Crystal & Space group & Case & Theory & Result \\
\hline
Ba$_{2}$Cu$_{2}$O$_{3}$ & - & (100) thin film, ~13 Å thick, indexed on the ordered crystal's axes & HISS & electron affinity 1.11 eV \\
Rb$_{5}$RhSeO$_{2}$ & P4/mmm, no. 123 & neutral point defect V$_\text{Se}$, 36-atom cell, chemical potentials of the pure elements & PET-OMat-S (machine-learned potential) & formation energy 3.95 eV \\
Ti$_{4}$Mn$_{3}$Rh & Pmmm, no. 47 & point defect Re$_\text{Mn}$ (site 1 of 2), 1 out of 12 & PBEsol & substitution energy 0.02 eV \\
ordered In$_{0.8}$Ga$_{0.2}$Te$_{0.6}$Se$_{0.4}$ & Cm, no. 8 & - & PBEsol & lattice constant a 7.300 Å; lattice constant b 4.215 Å; lattice constant c 17.34 Å \\